{"formula": "Ir2AuZn3", "sg": "P4/mmm", "case": "(110) surface, 6.5 Å film", "xc": "HISS", "work function Φ [eV]": 4.98}
{"formula": "Cu5Ni(11-20) surface", "sg": "P-3m1", "case": "7.5 Å thin film", "xc": "PBEsol", "work function Φ [eV]": 4.54}